DFT results

calcium metaborate (P2_1), spin polarization neglected
functional: r2SCAN+U
formation energy: -2.98 eV/atom
measured: CaB2O4 (orthorhombic, Pbcn): formation enthalpy -2031 kJ/mol, or -3.007 eV/atom

NiFe (Pm-3m)
functional: r²SCAN
formation energy: 0.04 eV/atom